DFT results

According to GLLB-SC, Zn2GeHfO6 in No. 146 has a computed smallest valence-to-conduction band gap at the same k-point of 5.137 eV. At the PET-MAD-S 1.6 (machine-learned potential) level, Al2GaInN4 in No. 82 (-1.2% [100] uniaxial strain) shows a V/N of 12 Å³/atom. According to PBE, HfSi5C6 in No. 156 has an effective mass of electrons of 0.94 m0. At the PBE level, ReNa2Se4 in No. 189 shows a V/N of 23 Å³/atom.